gas-phase dissociation ZnEtI → ZnEt + I by CCSD(T)//ωB97X-D3(BJ) (remark: not checked against measurements) => bond dissociation energy at 0 K 3.46 eV
gaseous (1,5-cyclooctadiene)(ethylcyclopentadienyl)iridium (Ir(EtCp)(cod)), C atom (bonded to 3 C and Ir), isolated, in vacuum by RPBE ΔSCF on r2SCAN+rVV10 geometries (remark: its lab check passed, but lacked some of these elements) => core-level C 1s binding energy (from the vacuum level, calibrated to one measured line) 290.09 eV, core-level C 1s binding-energy shift (relative to C bonded to 4 H in gaseous CH4) -0.75 eV
Si-N bond breaking in silicon nitride (modeled by the cluster Si(NHSiH$_3$)$_2$F-NHSiH$_3$) by H2O with assistance from F⁻ in aqueous solution, with 3 extra explicit water molecules and 1 M etchant, via an associative route by r2SCAN-D4/SMD//B3LYP-D4 (remark: this method missed its lab check; the change with temperature is unreliable; ωB97M-V's Si-N barriers are far below those from measured etch rates) => log10 of the Eyring rate per bond in s⁻¹ (80 °C, 1 mol/L of etchant) 3.0
2×1-reconstructed clean Si(001), reaction Si2H6(g) → Si2H5* + H* (dissociative adsorption) at the two atoms of one dimer (bare Si and bare Si), cell cross-section 2.36 nm² parallel to the surface by HSE06-D3(BJ)//r2SCAN+rVV10 (remark: r2SCAN+rVV10 missed its lab check on barriers) => activation barrier (from the adsorbed state) 0.23 eV, transition-state energy (relative to the separated reactants) -0.60 eV, reverse barrier 2.09 eV, overall barrier (largest rise from any state to a later one) 0.23 eV
one Ga atom on a free-standing pristine MoSe$_2$ monolayer with the trigonal prismatic 1H structure by rev-vdW-DF2 on r2SCAN+rVV10 geometries (remark: the same calculation in r2SCAN+rVV10 missed its lab check) => binding energy (at its deepest site, against the free atom, positive if bound) 1.12 eV, energy relative to the free atom (at the transition state for passing through) 2.28 eV
clean W(110) single-crystal surface, ordered monolayer of the carboxylic acid C9H18O2 (R-COOH → RCOO* + ½ H2, R = octyl), Γ = 4.04 molecules nm⁻², 2/cell by optB88-vdW on rev-vdW-DF2 geometries (remark: this kind of calculation missed its lab check; such changes were mostly too negative; noisy by about 0.05 eV; a carboxylate has bent over, and binds through its carbon too) => change in work function on coating -1.49 eV
near-interface Ge dangling bond with two Si and one Ge back-bonds at SiO$_2$ on strain-relaxed Si$_{0.75}$Ge$_{0.25}$(001), 1.4 Å into the Si0.75Ge0.25 from interface 1, total charge 0, reaction: Ge• + H2 → Ge-H + H by HISS (remark: one path at one site in one model; the released atom ends up bonded, not free; an end point may not be fully relaxed; the reactants have a lower arrangement; the same calculation in HSE06 missed its lab check) => forward barrier 1.32 eV, reaction energy (final less initial state) 0.40 eV
LaHg$_3$ (P6$_3$/mmc, #194), DFT-r2SCAN optimised crystal structure by PBEsol => mean Fermi velocity 5.10 ×10⁵ m/s